- Ni3AuZn2 [P4/mmm], (101) surface, 8.0 Å film: r²SCAN average distance from each atom to its closest neighbor 2.445 Å, slab thickness d between the centres of the outermost atoms 7.057 Å, minimum distance between any two atoms 2.378 Å
- Pt-Cu-Al compound Pt2Cu3Al2 [#160], neutral missing Al atom (next to 6 Al and 6 Cu), 28-atom cell: r²SCAN mean outward NN displacement Δr around the defect 0.002 Å, displacement d_max of the most displaced host atom 0.045 Å